Computed values

Formula, Space group, System, Theory, Remark, Result, experiment
KMnP(100), P4/nmm, 5.7 Å thick, GGA-PBE, not the ground state; doubtful, mean density of states in a window of roughly ±0.2 eV centred on EF 0.475 states/eV per atom; spin polarization near EF -23.24 %, -
Co2HfSi2(100), I4/mmm, 5.5 Å thick, GGA-PBE, -, mean density of states in a window of roughly ±0.2 eV centred on EF 1.022 states/eV per atom, -
TaWMo(010), Amm2, 9.0 Å thick, WC, doubtful: it includes the strain energy of another functional's geometry, γ_surf 3.32 J m⁻², -
Si4Ge2CSn, P3m1, -, WC, doubtful: it includes the strain energy of another functional's geometry, "energy of mixing ΔE_mix (reference states: Si4Ge3Sn and Si4C3Sn, both in space group P3m1) 236.5 meV per atom", -
titanium monosilicide (TiSi), Cmmm, -, GGA-PBE, doubtful: it includes the strain energy of another functional's geometry, E_form -0.52 eV/atom, TiSi (Pnma): formation enthalpy = -159 kJ/mol
TaHfCo3Ga, P-6m2, -, MACE-MPA-0 (machine-learned potential), -, K0 183 GPa, -
NbW, Cmmm, -, PW91, -, mean density of states in a window of roughly ±0.2 eV centred on EF 0.578 states/eV per atom; mean Fermi speed 7.936 10⁵ m/s, -
HfGeTiSiO8, I-4m2, -, GGA-PBEsol, -, E_form -2.47 eV/atom, -